Computed values

## Si in Fd-3m, C on Si's site at the perfect 60° dislocation, Burgers vector 1/2⟨110⟩, line along ⟨110⟩, glide plane (111), core structure: glide set, with a 5/7 ring and its core atoms paired along the line, one defect per 15.4 Å of line
r²SCAN results
nearest-neighbor distance of C at the dislocation core, charge state 0: 1.93 Å
Löwdin charge on C at the dislocation core in charge state 0: -0.83 e
distance r from the core center, most stable site, charge state 0: 2.9 Å
percentage excess in Voronoi volume, in the pristine core, at its preferred site in charge state 0: -7.7 %

## gallium(III) arsenide in F4̄3m, C_Ga at the As core of the 90° Shockley partial dislocation, Burgers vector 1/6⟨112⟩, line along ⟨110⟩, glide plane (111), core structure: glide set, with the double-period reconstruction, one defect per 16.0 Å of line
r²SCAN results
nearest-neighbor distance of C at the dislocation core, charge state -1: 2.02 Å
Löwdin charge on C at the dislocation core in charge state -1: -0.50 e
distance r from the core center, most stable site, charge state -1: 4.3 Å
percentage excess in Voronoi volume, in the pristine core, at its preferred site in charge state -1: -2.2 %

## metallic rhodium in Fm3̄m, C interstitial at the 1/2⟨110⟩ edge dislocation, dislocation with b = 1/2⟨110⟩ lying along ⟨112⟩ in the (111) slip plane, defect–image distance 9.3 Å along the line
GGA-PBEsol results
d_NN(C) at the dislocation core: 1.98 Å
Löwdin charge on C at the dislocation core: -0.60 e
lowest-energy site to core center distance: 5.0 Å
excess Voronoi volume of its most stable site in the clean dislocation core: 5.6 %

## elemental iron in Im3̄m, C_i at the pure screw dislocation, b = (1/2)⟨111⟩,, 1/2⟨111⟩ dislocation, line along ⟨111⟩, one defect every 7.4 Å along the dislocation
RPBE results
d_NN(C) in the bulk: 1.78 Å
Löwdin atomic charge on C (bulk): -0.96 e